Calculated properties

When Sc$_3$CuNi$_2$ [P4/mmm, tetragonal] is calculated with DFT-PBEsol, the volume is 15.7 Å³ per atom.

When Cs$_2$KMoF$_6$ [Fm-3m, cubic] is calculated with revTPSS, the theoretical VBM–CBM gap is 2.33 eV.

We ran AM05 on AgScGeS$_4$ [I-4, tetragonal] (lattice parameters set to AgAlGeS$_4$ values) and found that its theoretical smallest direct gap is 1.762 eV.

We ran r2SCANh+SOC on Pb$_2$Zn$_5$S$_5$Te$_2$ [R3m, rhombohedral] (lattice parameters set to Cd$_2$Zn$_5$S$_5$Te$_2$ values) and found that its theoretical smallest direct gap is 1.114 eV.